formula  system  method  remark  result
fourth transition state in the aqueous cleavage of the Si-O bond of Si(OH)2-O in the ring Si(OH)2O(SiH2O)3 (a cluster model of SiO2) by HF with HCl  3 further explicit waters, etchant at 1 mol/L, its parts already together, associative path; at this point: Si-O breaks  ωB97M-V/SMD//B3LYP-D4  -  Si(central)–O(leaving) Wiberg index 0.23; charge of the central Si in Knizia's intrinsic atomic orbital scheme 1.94 e; q_IAO(leaving O) -0.86 e
pristine bixbyite-type In₂O₃(111)  C atom (bonded to 3 H and N; one of 2 alike) of intact adsorbed SiMe3(NMe2), surface coverage 0.56 nm⁻²  PBEsol ΔSCF on r²SCAN+rVV10 geometries  not checked against measurements  XPS chemical shift of C 1s with respect to C bonded to 3 H and one N in gaseous (dimethylamino)trimethylsilane 0.17 eV
a-InGaO (In:Ga = 1:5)  O atom (bonded to 3 Ga; 2.98 Å from the defect) at an O vacancy holding one H (charge -1; as H on metal; the missing O was bonded to 1 In and 2 Ga; nearest metals Ga at 1.6 Å, Ga at 2.0 Å, In at 2.2 Å, Ga at 3.3 Å and Ga at 3.3 Å)  r²SCAN  such values missed their lab check; a learned potential made the glass; metals trap two of the electrons, and in HSE06 such forms are almost never as stable as charge +1  nuclear quadrupole coupling constant C_Q of ¹⁷O 4.92 MHz; quadrupolar asymmetry parameter ηQ 0.35
thermal ALD of Ir on Ir(100) using CpIr(1,3-butadiene) and O₂  doses: 10 Pa for 2 s then 100 Pa for 10 s, with 5 s purges  a mean-field microkinetic model on optB88-vdW//rev-vdW-DF2 (worse than guessing on published processes)  this model missed its lab check; depends on steps whose barriers are unknown; the model has no sink for the precursor's carbon, so any that stays limits growth; no sign that the precursor is stable; near this end, the outcome rests on a by-product's vapour pressure, which is very unsure  atomic layer deposition window, upper temperature (scanned 50–400 °C) 375 °C